DFT results

When an O atom (in C5H13O2Si; bonded to C and Si; accepting an H bond from O; one of 2 alike) of the adsorbed product of the step O-H* + Si(nPr)(OMe)3 → O-Si(nPr)(OMe)2* + MeOH on a-SiO₂ with OH coverage of 4.1 nm⁻² (adsorption density 0.69 nm⁻²) is calculated with r2SCAN ΔSCF on r2SCAN+rVV10 geometries (remark: its lab check passed, but had no case like this; one small patch, and a learned potential made the glass; the surface is metastable, as it has a lower form; the product may have lower forms), the O 1s core-electron binding energy (CEBE) from the adsorbate-free substrate's vacuum level on a scale anchored to one measured line is 538.57 eV, the O 1s binding energy shift relative to the substrate peak is 0.37 eV, the O 1s core-level shift excluding final-state screening, relative to the same line of the substrate is 0.28 eV and the O 1s final-state shift vs. the substrate line is 0.09 eV.

We ran HSE06 ΔSCF on r2SCAN+rVV10 geometries on an O atom (in a molecule with no bond to the surface; bonded to H and C; accepting 2 H bonds from O, donating an H bond to O) of intact adsorbed iPrOH on hydroxyl-terminated α-Al₂O₃(0001) at a bridging OH coverage of 15.3 nm⁻² (adsorption density 0.73 nm⁻²) and found that its O 1s core-electron binding energy (CEBE) from the adsorbate-free substrate's vacuum level on a scale anchored to one measured line is 536.52 eV and its O 1s binding energy shift relative to the substrate peak is 2.37 eV.